{"formula": "rearranged amorphous InGaZnO4 with OH, then modified by adding 5.2 HF per nm²", "case": "recoil ejection of ZnF from the surface, 10.98 eV recoil along the outward surface normal applied to ZnF as a unit, bridging ligands included, 3 Zn-O, 1 Zn-F and 1 F-Zn surface bonds, Zn 3.80 Å beneath the topmost atom, 1.16 nm² supercell, T = 0 K, single MD trajectory, fragment taken as the kicked atoms with any ligands carried along, less any that detached", "xc": "r2SCAN molecular dynamics", "remark": "may be off, as the trajectory didn't conserve energy well; a learned potential made the glass", "surface-ward force on the departing fragment at 101.79 fs [eV/Å]": 1.23, "surface-ward force on the departing fragment at 124.11 fs [eV/Å]": -0.27, "surface-ward force on the departing fragment at 148.11 fs [eV/Å]": 1.99, "surface-ward force on the departing fragment at 179.61 fs [eV/Å]": -0.80, "surface-ward force on the departing fragment at 212.39 fs [eV/Å]": 1.59, "surface-ward force on the departing fragment at 263.39 fs [eV/Å]": 0.65}